Simulation summary

| formula | symmetry | system | theory | remark | result |
|---|---|---|---|---|---|
| Y-Sc-Ni-Zn compound YScNi2Zn | Imm2 | (010) slab, d_slab = 10.4 Å | r²SCAN | - | average nearest-neighbor distance 2.483 Å; film thickness t from the outermost nuclear positions 9.614 Å; min. internuclear distance 2.207 Å |
| cesium rubidium osmium oxide (CsRbOsO4) | I-4 | - | SevenNet-0+D3(BJ) (machine-learned potential) | doubtful: it relaxed to a cell whose proportions differ from the given one's by over 8% | softest optical mode frequency at q = 0 (negative if unstable) -32.50 cm^-1 |
| chalcopyrite InAgTe2 | - | titanium replacing silver (Ti_Ag), 1/8 substitution | r2SCAN+rVV10 | doubtful: the moment doesn't fit the electron count, so bands are partly filled on this k-mesh | total spin moment ms of the cell 2.305 Bohr magnetons; maximum site-projected spin moment 1.604 Bohr magnetons |
| Hf5GaSb3 | P63/mcm | Al substituting for Ga, 1 in 4 | GGA-PBEsol | - | N(E) within ~0.4 eV of EF 0.418 states/eV per atom |
| ordered Mg0.5Hg0.5I | R-3m | (11-20) slab, d_slab = 6.1 Å | sX-LDA | - | calculated VBM–CBM gap 2.89 eV |
| La-Al compound LaAl | Cmcm | - | HSE | - | N(E) within ~0.4 eV of EF 0.472 states/eV per atom |
| hafnium manganese nitride (Hf3MnN) | Cmcm | (110) slab, d_slab = 9.3 Å | GGA-PBEsol | - | magnetic moment per atom 0.15 μ_B/atom |
| CuInCrS4 | Imma | neutral In vacancy, 28-atom cell | HISS | - | total spin moment ms of the cell 5 Bohr magnetons; maximum site-projected spin moment 2.813 Bohr magnetons |
| Co5Al6 | C2/m | Ga substituting for Al (12-fold site), 1 in 18 | SevenNet-0 (machine-learned potential) | - | substitutional energy 0.36 eV |
| calcium palladium zinc germanide (CaPdZn2Ge) | Imm2 | (100) slab, d_slab = 4.1 Å | TASK | doubtful | N(E) within ~0.2 eV of EF 0.497 states/eV per atom |
| lanthanum aluminum silicide (La2AlSi2) | P4/mbm | neutral vacancy on the lanthanum sublattice (V_La), 30-atom supercell | r²SCAN | - | mean outward displacement of first-shell atoms from the defect site -0.035 Å; maximum change in position of a host atom 0.103 Å |
| hafnium tantalum titanium selenide (HfTaTi2Se8) | Cm | - | HSE06+D3(BJ) | - | N(E) within ~0.4 eV of EF 0.290 states/eV per atom |